DFT results

hexagonal zinc oxide (P6_3mc, #186) (300 K) was studied in r2SCAN meta-GGA, where its median MFP of heat-carrying phonons equals 100 nm, its median group velocity of heat-carrying phonons equals 2.9 km/s and its median τ of heat-carrying phonons equals 39 ps.
Cu3In3O8 (P21/c) (at 300 K) was studied in r2SCAN meta-GGA, where its median MFP of heat-carrying phonons equals 74 nm, its median group velocity of heat-carrying phonons equals 2.8 km/s and its median τ of heat-carrying phonons equals 22 ps.
KHo2CuSe4 (Cmcm) (at 600 K) was studied in r2SCAN+rVV10, where its median MFP of heat-carrying phonons equals 14 nm, its median group velocity of heat-carrying phonons equals 1.8 km/s and its median τ of heat-carrying phonons equals 7.0 ps.
β-K2SO4-type barium orthosilicate (300 K) was studied in r2SCAN meta-GGA, where its median MFP of heat-carrying phonons equals 8.6 nm, its median group velocity of heat-carrying phonons equals 2.2 km/s and its median τ of heat-carrying phonons equals 3.5 ps.